First-principles data

| crystal | case | method | remark | transition level above valence band of amorphous In2O3 (+2/+1) [eV] |
|---|---|---|---|---|
| Fe substituting for In, with H added, near the a-HfO<sub>2</sub>/a-In<sub>2</sub>O<sub>3</sub> interface | d<sub>int</sub> = 3.0 Å (in a-In<sub>2</sub>O<sub>3</sub>, from interface #1) | r2SCAN meta-GGA | one site in one model; a metastable level in HSE06; the glass itself may hold the carrier; not checked against measurements | 1.12 |